r2SCAN+rVV10 gives Si₂P₄O₃F₂ (P2₁) a calculated Kane energy at the minimum direct band gap of 1.36 eV.

r2SCAN+rVV10 predicts that Ra3SnSe3S (Cmc21) has an electron effective mass m* of 0.64 m_0.

Boltzmann equation in r2SCAN predicts that GaInZnO₄ (R3m) (temperature: 300) has a BTE-calculated mean phonon thermal conductivity κph at 300 K using the r²SCAN functional of 22.81 W/(m·K), a lattice thermal conductivity along the least conductive direction at 300 K (r2SCAN) of 17.31 W/(m·K), a r2SCAN anisotropy ratio (max/min) of the lattice thermal conductivity κL at 300 K of 1.5, a mean phonon Γ/ω (r2SCAN, 300 K) of 1.4 % and a fraction of the phonon thermal conductivity carried by interband tunneling at 300 K (r2SCAN BTE) of 1 %.

HSE06 predicts that AgOCN (P2₁/m) has a calculated minimum direct band gap of 4.61 eV.

r2SCAN+D4 gives La2GeI2 (R-3m) (temperature: 300) a 4ph scattering rate Γ_4ph normalised by the total rate for heat-carrying modes at 300 K (BTE with r2SCAN force constants) of 11 % and a phonon mean free path at 50% cumulative lattice thermal conductivity at 300 K (BTE, r2SCAN) of 38.2 nm.

r2SCAN+rVV10 with independent particles and HSE06's gap predicts that PtY₆I₁₀ (P-1) has an independent-particle electronic dielectric constant of 7.03, a polarization-dependent absorption edge shift of 0.05 eV, a theoretical maximum solar cell efficiency for a film 30 nm thick of 14.7 % and a linear absorption coefficient at a wavelength of 589 nm of 12.00 per μm.

r2SCAN+rVV10 predicts that TaRb₃O₄ (Cmc2₁) has a crystal density of 4.73 g/cm3, an energy relative to the most stable decomposition products of 14 meV per atom and a cohesive energy of the solid of 5.21 eV per atom.

r2SCAN+rVV10 predicts that BiLaO₂Se (Cmcm) has a heat of formation of -2.3 eV per atom.